SiO<sub>2</sub>(101) (α-cristobalite, 4.9 single silanols/nm²), band of the Hf-S stretch of SH bonded to Hf (mixed with the torsion of SH bonded to Hf; one mode per cell) at the reacting site after the step O-HfI3* + H2S → O-HfI2(SH)* + HI (earlier: HfI4 binds at O-H and loses I as HI), in-plane cell area of 1.6 nm² | r2SCAN+rVV10 (remark: not checked against measurements; the product may have lower forms; less sure, as it couples to atoms that were held) | infrared intensity I<sub>⊥</sub> (per cell, field perpendicular to the surface plane) 0.3 km/mol